DFT results

A neutral Ga-on-P antisite defect (Ga_P) (site 3 of 3) in Ga6P5Sb (Cm) (36-atom supercell) was studied in HSE, where its computed HOMO-LUMO gap equals 0.156 eV.
A Li-on-Ag substitution (Li_Ag) in SnCdAg2S4 (Pmn21) (site fraction 1/8) was studied in r²SCAN, where its substitution energy equals -2.22 eV.